Calculated properties

Cu(110) surface carrying 5.6 adsorbed bromine atoms per nm², with no termination before adsorption, surface unit cell of 0.72 nm²
functional: r2SCAN+rVV10
remark: from a provisional projection
average back-bond ICOHP to Cu before surface modification (bonds that stay intact, surface Cu that receives 1 added Br): -0.93 eV
ICOHP_avg,after of retained Cu–Cu back bonds for surface Cu coordinated by 1 added Br: -0.85 eV